DFT results

β-Si3N4(0001) with 6.0 OH and 6.0 NH per nm², etch step (*N)2(*NH)SiF + HF(g) → (*N)2SiF2···*NH2 (HF adding across the Si-N back bond (to *NH)), 1.50 nm² cell / HSE06-D3(BJ)//r2SCAN+rVV10 (remark: one edge is a state of the slab's back; the surface is metastable, as it has a lower form) / theoretical gap of the thin slab with its surface states (before the step) 4.99 eV / highest occupied level of the slab (before the step, relative to vacuum) -7.22 eV / lowest unoccupied level of the slab (before the step, relative to vacuum) -2.22 eV / theoretical gap of the thin slab with its surface states (at the transition state) 5.03 eV / theoretical gap of the thin slab with its surface states (with the products adsorbed) 5.01 eV
amorphous HfO₂ with 6.7×10¹⁴ OH/cm², reaction [C4H9S]* + Hf(NEtMe)4 → NEtMe* + [C4H9S]Hf(NEtMe)3 (Hf(NEtMe)4 = tetrakis(ethylmethylamido)hafnium) at a full inhibitor layer of butanethiol (bound by BuSH + OH* → C4H9S* + H2O; 3.3 per nm²), less one molecule per cell,, surface cell area 1.19 nm², p = 10 Pa / transition-state theory on optB88-vdW//r2SCAN+rVV10 (remark: not checked against measurements; an unconfirmed saddle; one patch of a glass that a learned potential made; with estimated vibrations) / log10 of the rate constant of the reaction from the adsorbed state in s⁻¹ (250 °C) -3.7
CaTiO₃ perovskite, (001) film clamped to the lattice of SrRuO3, space group Pmn21, pseudocubic axes a ≤ b, single domain at 0 K and fixed strain / LDA (remark: the same calculation in r2SCAN+rVV10 missed its lab check; the cell is polar, so this may be a frozen ferroelectric's response; r2SCAN+rVV10 overestimates undoped CaTiO3's permittivity) / mean static permittivity 62.3 / static permittivity normal to the film 60.6 / static permittivity along a 63.2 / static permittivity along b 63.2 / static permittivity along c 60.6
α-cristobalite-type SiO₂(101) with 4.9 CH₃/nm² attached to surface silicon atoms, N atom (in N2O; bonded to N, and to C of the surface) of reacted N2O (turned into CH3N2O (with CH3 from the slab, on Si)), 0.61 nm⁻² coverage / r2SCAN on r2SCAN+rVV10 geometries (remark: other products may be lower; less sure, as electrons probably drifted into a level that the hole pulls down) / Bader charge of N (with the core hole, counting its charge) -0.67 e / adsorbate's gain of Bader electrons with the core hole (which overstates the charge transfer) 0.44